Calculated properties

Q: What does DFT-PBEsol give for cubic AgInC₄N₄ (space group P4̄3m) (at a pressure of 6 GPa) (remark: without LO-TO splitting)?
A: The ω_max(Γ) is 2340 cm^-1.